First-principles data

Task: estimate the HSE06 result for Sr2PdCuN in P4/mmm.
Answer: shear modulus (Hill average) 36.57 GPa, Young's modulus (Hill average) 92.22 GPa, elastic constant C11 119.1 GPa, elastic constant C12 30.18 GPa, elastic constant C13 27.92 GPa and elastic constant C33 175.9 GPa

Q: What does GGA-PBEsol give for CdZnTe2 in Pmc21 (+4.5% [100]/[001] shear strain) (remark: doubtful)?
A: The mean electronic relative permittivity is 8.794 and the long-wavelength refractive index (mean over directions) is 2.966.

Task: estimate the HSE06 result for Pt5Au in P-62m (at the lattice parameters of Pt5Cu).
Answer: theoretical band gap 0.00 eV

Q: What does LDA give for In2NP in P3m1 (+1.5% biaxial strain parallel to (0001))?
A: The energy relative to the unstrained cell is 3.959 meV/atom and the mean in-plane stress, positive in tension is 2.110 GPa.

Task: estimate the HSE06 result for SiSe2 in Pa-3.
Answer: density of states within about 0.4 eV of the Fermi level 0.257 states/eV per atom

Q: What does MACE-MPA-0 (machine-learned potential) give for KRbLaYTe2S2 in P2/m?
A: The bulk modulus is 28 GPa.

Task: estimate the HSE06 result for CaY2InN in P4/mmm.
Answer: bulk modulus 80 GPa

Task: estimate the r²SCAN result for RbKMgH4 in I4mm (at 5 GPa).
Answer: change in volume -14.71 %

Q: What does AM05 give for PtPdAl2 in Fm-3m?
A: The density of states within about 0.2 eV of the Fermi level is 0.325 states/eV per atom and the mean Fermi velocity is 9.858 10⁵ m/s.

Task: estimate the optB88-vdW result for CsAlSi in P-6m2.
Answer: lowest optical phonon at the zone centre (negative if imaginary) 73.27 cm⁻¹

Q: What does GGA-PBEsol give for Zr2VIn in P4/mmm?
A: The lowest optical phonon at the zone centre (negative if imaginary) is 130.7 cm⁻¹.

Q: What does r²SCAN give for In5PSb4 in I-4 (remark: without LO-TO splitting)?
A: The highest zone-center phonon is 295 cm⁻¹.

Task: estimate the Stillinger-Weber (force field) result for CdZn2STe2 in I-4m2 (uniaxial strain ∥ [001]: -1.5%) (remark: without LO-TO splitting).
Answer: highest zone-center phonon 403 cm⁻¹

Task: estimate the GGA-PBEsol result for Hf4N in Cmmm (at the lattice parameters of Ti4N).
Answer: density of states within about 0.2 eV of the Fermi level 0.562 states/eV per atom, Drude plasma energy (mean over directions) 3.939 eV and resistivity times mean free path, ρλ (mean over directions) 14.47 10⁻¹⁶ Ω m²

Q: What does mBEEF give for Ta2TiB6 in P6/mmm?
A: The volume is 8.8 Å³ per atom.

Q: What does HSE06 give for chalcopyrite CdSiAs2 in I-42d?
A: The volume is 24.0 Å³ per atom.

Q: What does optB88-vdW give for BaZrAg in P4/nmm (remark: doubtful: it relaxed to a cell whose proportions differ from the given one's by over 8%)?
A: The density of states within about 0.2 eV of the Fermi level is 1.483 states/eV per atom.

Q: What does HSE06 give for Cu2GeS2Te in Cm (remark: doubtful)?
A: The theoretical band gap is 1.21 eV.

Q: What does HISS give for Mn2CoSi in F-43m (on the lattice of Mn2RuSi)?
A: The density of states within about 0.2 eV of the Fermi level is 0.497 states/eV per atom, the spin polarisation near the Fermi level is -52.94 % and the largest spin moment on one atom is 4.093 μB.

Task: estimate the r²SCAN result for ScAlGe in I4/mmm.
Answer: density of states within about 0.2 eV of the Fermi level 0.373 states/eV per atom, Drude plasma energy (mean over directions) 4.152 eV, Drude plasma energy (in the basal plane) 4.131 eV, Drude plasma energy (along c) 4.195 eV, resistivity times mean free path, ρλ (mean over directions) 16.54 10⁻¹⁶ Ω m² and resistivity times mean free path, ρλ (in the basal plane) 17.29 10⁻¹⁶ Ω m²

Q: What does HSE06+D3 give for TiAs2O6Cl2 in P-3?
A: The theoretical band gap is 4.91 eV.

Task: estimate the HSE06 result for LaRhP in I41md (uniaxial strain ∥ [110]: -0.8%).
Answer: volume 20.2 Å³ per atom

Q: What does r2SCAN+D3(BJ) give for V2PtS4Se2 in P3m1?
A: The density is 5.683 g/cm³, the mean distance to the nearest neighbour is 2.405 Å, the lattice constant a is 3.434 Å, the lattice constant c is 16.68 Å and the mean distance from the V site to its 6 nearest neighbours is 2.421 Å.

Q: What does GGA-PBEsol give for MgZrZn2 in P4/mmm (remark: without LO-TO splitting)?
A: The highest zone-center phonon is 242 cm⁻¹.